Calculated properties

According to r2SCAN molecular dynamics, one impact of a neutral 5 eV O atom on rearranged form of amorphous Si3N4 with F and NH (incident along the normal, on a line that passes 1.77 Å from H 0.7 Å above the top and 1.30 Å from N at the top, slab at 0 K, depths below the host's highest atom, negative above it) (remark: one trajectory, not a mean; a learned potential made the glass) has a depth of the projectile (at 44.6 fs) of 0.18 Å, a depth of the projectile (at 60.2 fs) of -0.08 Å, a depth of the projectile (at 86.2 fs) of -0.32 Å, a depth of the projectile (at 125.1 fs) of -0.54 Å, a depth of the projectile (at 190.5 fs) of -0.18 Å and a depth of the projectile (at 231.2 fs) of 0.00 Å.